Simulation summary

compound & symmetry & system & functional & remark & nuclear quadrupole coupling constant (NQCC) of gallium-69 [MHz] \\
\hline
wurtzite GaN & P6$_{3}$mc, hexagonal & H$_{\mathrm{i}}$-Fe$_{\mathrm{Ga}}$ complex, charge +1, spin 5/2, about C3v symmetry, nucleus: Ga with 4 N at 1.90 to 2.01 Å and 1 Fe at 2.65 Å, 2.65 Å from the atom with the most spin, mean of 3 alike & r2SCAN on HSE06 geometries & the sign means little, as η is near 1 & -24.1 \\